Simulation summary

With HSE06 on r2SCAN geometries, we obtain for a Zn atom (neighbours O at 1.89, 1.89 and 1.98 Å; H at 1.70 Å; nearest metal Ga at 3.12 Å; 1.7 Å from the defect) at interstitial H (charge 0; as H on metal; nearest metals Zn at 1.7 Å, Zn at 1.7 Å, Ga at 3.1 Å, Ga at 3.2 Å and Zn at 3.4 Å) in InGaZnO$_4$ (amorphous) (remark: a learned potential made the glass; the structure isn't a minimum in HSE06; this form is never the stable one in HSE06) a s-orbital spin population in the atom's PAW sphere of -0.011 electrons, a p component of the local spin magnetization in the PAW sphere of 0.017 electrons and an atomic d spin population ρ$_d$ within the PAW radius of 0.061 electrons.